InGaZnO$_4$ quenched into the amorphous state at 270 K ps⁻¹, In atom (bonded to 5 O; 2.68 Å from the defect) at interstitial H (charge +1; as a hydroxyl; nearest metals Ga at 2.6 Å, Zn at 2.7 Å, In at 2.7 Å, In at 3.0 Å and In at 3.0 Å) by LAK on r²SCAN geometries (remark: such values missed their lab check, which had only other elements; a learned potential made the glass; includes a lasting rearrangement of the glass) → ¹¹⁵In NQCC (C_Q) 153 MHz